First-principles data

Compound	Case	Theory	Remark	Result
Cl-terminated Si(100)-(2×1) (one Cl per dimer atom)	etch step (*Ge)(*Si)SiCl2 + Cl2(g) → (*Ge)SiCl3 + *SiCl (Cl2 breaking the Si-Si back bond; once the site has reacted with 1 Cl2; Ge in place of one of the site's Si neighbours), 1.18 nm² cell	r2SCAN+rVV10	includes the strain of a crowded layer; its k-points omit Γ, so the gap may be too wide	energy of the highest occupied state of the initial slab, referenced to vacuum -6.11 eV; E_LUMO − E_vac of the slab before reaction -4.62 eV; vacuum-aligned highest occupied level of the product slab, free of gaseous products -6.19 eV; slab LUMO energy vs. vacuum after reaction, with any gas-phase product removed -4.55 eV
amorphous Si₃N₄ functionalized with NH₂ (4.3/nm²) and NH (4.3/nm²)	etch step (*N)2(*NH)Si(NH2) + HF(g) → (*N)(*NH)SiF(NH2) + *NH (HF breaking the Si-N back bond (to *N)), at the Si that starts bonded to N at 1.71, N at 1.71, N at 1.81 and N at 1.85 Å, whose 1.85 Å bond breaks, 1.16 nm² cell	r2SCAN+rVV10	one patch of a glass that a learned potential made; one site of one small amorphous model; the surface is metastable, as it has a lower form	energy of the highest occupied state of the initial slab, referenced to vacuum -4.52 eV; E_LUMO − E_vac of the slab before reaction -0.78 eV
SiO₂(101) (α-cristobalite, 4.9 single silanols/nm²)	reaction Ta-O-H* + AlMe3 → Ta-O-AlMe2* + CH4 (next cycle's ligand exchange; following O-H* + TaCl5 → O-TaCl4* + HCl and then O-TaCl4* + H2O → O-TaCl3(OH)* + HCl and then O-TaCl3(OH)* + H2O → O-TaCl2(OH)2* + HCl and then O-TaCl2(OH)2* + H2O → O-TaCl(OH)3* + HCl and then O-TaCl(OH)3* + H2O → O-Ta(OH)4* + HCl; the grafted Ta is bonded to one O and one OH of the surface), 1.63 nm² cell	r2SCAN+rVV10	-	energy of the slab's highest occupied state with respect to vacuum prior to reaction -7.53 eV; vacuum-referenced LUMO level of the slab prior to the reaction -1.79 eV; change in outward dipole moment per cell from the initial surface to the transition state 0.18 e Å
clean (110) surface of InP	reaction AsH3(g) → AsH2* + H* (dissociative adsorption; AsH2 goes to the In atom and H to the P atom) at two top atoms that face each other across a trough (bare In and bare P), 1.47 nm² cell	r2SCAN+rVV10	its k-points omit Γ, so the gap may be too wide	energy of the slab's highest occupied state with respect to vacuum prior to reaction -5.61 eV; vacuum-referenced LUMO level of the slab prior to the reaction -3.66 eV
germanium (100)-(2×1) surface whose dimers each carry one SH and one H, with SH always on the same side of the row	etch step (*Ge)2(*GeH)Ge(SH) + HCl(g) → (*Ge)2(*GeH)GeCl + H2S(g) (HCl replacing SH), at the Ge that starts bonded to S at 2.27, Ge at 2.45, Ge at 2.46 and Ge at 2.51 Å, whose 2.27 Å bond breaks, 1.28 nm² cell	r2SCAN+rVV10	its k-points omit Γ, so the gap may be too wide	energy of the highest occupied state of the initial slab, referenced to vacuum -5.39 eV; E_LUMO − E_vac of the slab before reaction -4.02 eV; vacuum-aligned highest occupied level of the product slab, free of gaseous products -5.49 eV
H-terminated Si(111)	reaction Cl(g) + H* → HCl(g) (abstraction by a radical) at a surface Si atom, 1.15 nm² cell	r2SCAN+rVV10	its k-points omit Γ, so the gap may be too wide; other bonds change too	vacuum-aligned highest occupied eigenvalue of the slab in the final state without any gas-phase product -5.02 eV; energy of the slab's lowest unoccupied state relative to the vacuum level after reaction and removal of any gas-phase product -3.96 eV
chlorinated α-Al2O3(0001), with 5.1 terminal Cl and 5.1 bridging OH per nm²	reaction O-H* + SiH2Cl2 → O-SiH2Cl* + HCl (first ligand exchange), 1.37 nm² cell	r2SCAN+rVV10	-	energy of the slab's highest occupied state with respect to vacuum prior to reaction -8.76 eV; vacuum-referenced LUMO level of the slab prior to the reaction -2.81 eV; vacuum-aligned highest occupied eigenvalue of the slab in the final state without any gas-phase product -8.22 eV; energy of the slab's lowest unoccupied state relative to the vacuum level after reaction and removal of any gas-phase product -2.84 eV
H-capped 4H-SiC(112̄0)	reaction SiH4(g) + H* → SiH3* + H2(g) (exchange with a surface group; the molecule's Si atom gives one of its own H atoms to the leaving group, and takes the surface's) at a surface Si atom, 1.07 nm² cell	r2SCAN+rVV10	its k-points omit Γ, so the gap may be too wide	energy of the slab's highest occupied state with respect to vacuum prior to reaction -5.60 eV; vacuum-referenced LUMO level of the slab prior to the reaction -1.64 eV; vacuum-aligned highest occupied eigenvalue of the slab in the final state without any gas-phase product -5.72 eV; energy of the slab's lowest unoccupied state relative to the vacuum level after reaction and removal of any gas-phase product -1.80 eV